Simulation summary

Compound & Symmetry & System & Method & Remark & Result \\
\hline
clean monoclinic HfO$_2$($\bar{1}$11) slab & - & C atom (in C12H10Co2O6; bonded to O, C and 2 Co) of reacted dicobalt hexacarbonyl tert-butylacetylene (rearranged), areal coverage of 0.76 per square nanometer & HSE06 ΔSCF on r²SCAN+rVV10 geometries & not checked against measurements; other products may be lower; less sure, as electrons probably drifted into a level that the hole pulls down & core-level C 1s binding-energy shift (relative to C bonded to O and Co in gaseous CCTBA, a mean over 6 such atoms) -1.64 eV \\
CF$_2$* → CF* + F* on Pt(111) & - & - & rev-vdW-DF2 & - & C-F bond length in the transition state (breaking bond) 2.06 Å; ν$_{imag}$ of the transition state (magnitude, slab frozen) 240 cm⁻¹; net adsorbate charge at the transition state from Bader analysis -0.48 e; change in forward activation energy on including zero-point energy -0.05 eV \\
diamond cubic Si & Fd$\bar{3}$m & nearest-neighbor Al$_{\mathrm{Si}}$–S$_{\mathrm{Si}}$ pair, total magnetization (μB): 0 for q = +1, 1 for q = 0 & hybrid DFT (HSE06) & such energies were too low in their lab check & vertical emission energy for recombination of a conduction band electron with the defect in charge state +1 0.17 eV; vertical absorption energy for exciting an electron from the defect at charge 0 to the conduction band 0.50 eV; vertical emission energy for recombination of a valence band hole with the defect in charge state 0 0.64 eV; Franck-Condon photoionization energy for hole release from charge +1 0.96 eV \\
splitting of adsorbed SiBr$_2$I$_2$ into adsorbed SiBrI$_2$ and one bromine adatom on the silicon-terminated (210) face of HfSi (axis lengths b < c < a) & - & - & harmonic transition-state theory on rev-vdW-DF2 & this method missed its lab check on barriers; an adsorbate has partly split; it probably has a faster way to split & log10 of the rate constant of the forward reaction in s⁻¹ at 200 °C 10.5; log10 of the rate constant of the forward reaction in s⁻¹ at 300 °C 10.8; log10 of the rate constant of the forward reaction in s⁻¹ at 400 °C 11.0 \\
clean anatase TiO$_2$(101) surface & - & surface Ti atom (bonded to 5 O, and to Cl of the adsorbate; 0.8 Å below the adsorbate-free surface's top heavy atom) beside intact adsorbed HCl, areal coverage of 0.86 per square nanometer & PBEsol ΔSCF on r²SCAN+rVV10 geometries & its lab check passed, but had no case like this; its calibration, in a metal, may not carry over; less sure for a transition metal in a compound & binding energy E$_b$ of the titanium 2p3/2 level with respect to the vacuum level of the surface without adsorbates (calibrated to one measured line) 462.95 eV \\
quartz (O$_2$Si) & P3$_2$21 & nearest-neighbor P$_{\mathrm{Si}}$–V$_{\mathrm{Si}}$ pair, total magnetization (μB): 0 for q = -1, 1 for q = -2 & DD-r²SCAN & a lower electronic state was found; one charge is never the lowest (negative U); other motions may carry the capture; one vibration describes it poorly; such barriers missed their lab check, and real ones can be far lower & Marcus barrier for valence-band hole capture by the -2 charge state 0.20 eV \\
amorphous gallium zinc oxide with an atomic Ga:Zn ratio of 1:1 & - & Ga atom (bonded to 4 O; 2.50 Å from the defect) at interstitial H (charge -1; as a hydroxyl; nearest metals Zn at 2.4 Å, Ga at 2.5 Å, Ga at 2.6 Å, Zn at 2.6 Å and Ga at 2.9 Å) & HSE06 on r²SCAN geometries & such values missed their lab check; a learned potential made the glass; metals trap two of the electrons; the sign means little, as η is near 1 & nuclear quadrupole coupling constant C_Q of ⁷¹Ga 18.9 MHz \\
NiSi$_2$ & Fm$\bar{3}$m & nitrogen trapped by the nickel vacancy, N coordinated by 3 Si, vacancy formation energy included, N referenced to N$_2$ gas and removed Ni to elemental Ni & r²SCAN+rVV10 on rescaled r²SCAN geometries & not checked against measurements & dissolution energy neglecting zero-point vibrations 2.71 eV; E$_{sol}$ incl. r2SCAN ZPE 2.74 eV \\
Al$_3$Zr & I4/mmm & nearest-neighbor N$_{\mathrm{i}}$–V$_{\mathrm{Al}}$ pair, 4c-site Al vacancy, ZrAl3-type (D0_23) lattice & LAK + defect scattering theory & not checked against measurements & isotropic average of the dilute-limit defect resistivity per at.% 29.2 μΩ cm per at.% \\
cubic BN & - & Cu on B's site, charge -1, spin 1/2, about Cs symmetry, nucleus: B with 4 N at 1.51 to 1.59 Å, 2.58 Å from the atom with the most spin, mean of 2 alike, the higher in isotropic coupling's size of 2 such & hybrid DFT (HSE06) & in a test radical the isotropic part was over 25% off the all-electron value & isotropic ¹¹B hyperfine coupling constant -3.43 MHz; b(¹¹B) (A∥ = a + 2b) 1.02 MHz \\
Al8SbAs7 & F-43m & interstitial Ru, an ordered alloy & DD-RSH-CAM & - & nearest-neighbour Ru–Al distance, charge state +2 2.60 Å; nearest-neighbour Ru–Al distance, charge state +1 2.57 Å; nearest-neighbour Ru–Al distance, charge state 0 2.53 Å \\
sapphire (Al$_2$O$_3$) & - & Ta$_{\mathrm{i}}$, total magnetization (μB): 1 for q = +4, 0 for q = +3 & HISS & the same atoms are lower as another defect; a lower electronic state was found; an unsure charge correction; one vibration describes it poorly; such values missed their lab check & mean number of phonons emitted (Huang–Rhys factor) on relaxing in charge state +4 from the charge +3 geometry 35; effective phonon frequency ħΩ for charge state +4 in the +4/+3 configuration coordinate diagram 37 meV; mean number of phonons emitted (Huang–Rhys factor) on relaxing in charge state +3 from the charge +4 geometry 45; effective phonon frequency ħΩ for charge state +3 in the +4/+3 configuration coordinate diagram 54 meV; PL band width W(0 K) for electron capture by the +4 state 0.58 eV; spectral width of the emission at T = 0 K (h⁺ capture, initial q = +3) 0.61 eV \\